Calculated properties

compound  symmetry  method  result
LiV(HPO4)(PO4)  P21  r²SCAN+U  volume 10 Å³/atom
monoclinic ordered Cs$_{0.5}$Rb$_{0.5}$TlCl$_{2}$  P2/m, #10  r²SCAN+rVV10  distance to the next valence band 0.35 eV
Ni3AlSi  C2/m  r2SCAN meta-GGA  interband ε2 (3 eV) 10; interband ε2 (5 eV) 9.2
tetragonal Ir$_{4}$Sr$_{2}$GeSb$_{3}$  P-4m2, #115  r2SCAN meta-GGA  electrons per atom (filled shells, Sb 5s) 1.6; band centre from the Fermi level (filled shells, Sb 5s) -10.50 eV; electrons per atom (filled shells, Sb 5p) 3.5; band centre from the Fermi level (filled shells, Sb 5p) -4.29 eV
hexagonal Al$_{2}$Ga$_{9}$Mg  P6/mmm, #191  r2SCAN meta-GGA  formation energy 0.1 eV/atom
YGa2Al  P4/mmm  r2SCAN meta-GGA  unscreened plasma energy of free electrons 6.71 eV; lowest plasmon 14.48 eV; plasmonic quality −ε1/ε2 at 633 nm 0.18; sunlight absorbed by an opaque piece 32 %; daylight through a 10 nm film 11 %; width of hyperbolic range 0.00 eV
triclinic CoZnGe$_{2}$O$_{6}$  P-1, #2  r²SCAN+U shifted to the HSE06 gap  refractive index at 589 nm (at 43° from a) 1.92; refractive index at 589 nm (at 47° from c) 1.93; refractive index at 589 nm (at 48° from a) 1.95
Cs3AlP2  P21/c  r²SCAN+rVV10  electrons per atom (filled shells, Cs 5p) 5.9; band centre from the valence band top (filled shells, Cs 5p) -9.46 eV; electrons per atom (filled shells, Al 3p) 1.9; electrons per atom (filled shells, P 3p) 4.4; band centre from the valence band top (filled shells, P 3p) -1.27 eV
tetragonal Zn$_{4}$MgLa$_{2}$Ge$_{3}$  P-4m2, #115  r2SCAN meta-GGA  interband ε2 (3 eV) 22; interband ε2 (5 eV) 7.3
triclinic C$_{17}$H$_{13}$FO$_{4}$S  P-1, #2  r²SCAN+rVV10  mean Bader charge (C) 0.18 e; mean Bader charge (H) 0.07 e; mean Bader charge (O) -1.18 e; mean Bader charge (S) 1.34 e; mean Bader charge (F) -0.69 e
orthorhombic Nb$_{6}$SrO$_{16}$  Amm2, #38  HSE06 hybrid DFT  calculated band gap 3.1 eV
orthorhombic Zn$_{3}$RhSr$_{4}$  Pmm2, #25  r2SCAN meta-GGA  interband ε2 (3 eV) 6.6; interband ε2 (5 eV) 2.9
orthorhombic SnCo$_{2}$Zr$_{6}$  Immm, #71  r2SCAN meta-GGA  plasma frequency 1.99 eV; rms Fermi velocity 1.81 ×10⁵ m/s; resistivity times mean free path 24.6 ×10⁻¹⁶ Ω m²; lowest plasma frequency 1.87 eV; highest plasma frequency 2.13 eV; resistivity times mean free path along best axis 22.8 ×10⁻¹⁶ Ω m²
orthorhombic MgBi$_{2}$O$_{5}$  Cmcm, #63  r2SCAN meta-GGA  states at the Fermi level per eV per atom of its element (Bi 6s) 0.29; states at the Fermi level per eV per atom of its element (Bi 6p) 0.033; states at the Fermi level per eV per atom of its element (O 2p) 0.30
Zr6AlC4  Cmcm  r2SCAN meta-GGA  calculated band gap 0.0 eV
cubic WTa$_{3}$  Pm-3n, #223  r2SCAN meta-GGA  unscreened plasma energy of free electrons 3.51 eV; lowest plasmon 22.43 eV; sunlight absorbed by an opaque piece 37 %; daylight through a 10 nm film 15 %; mean interband ε2 from 800 to 2500 nm 53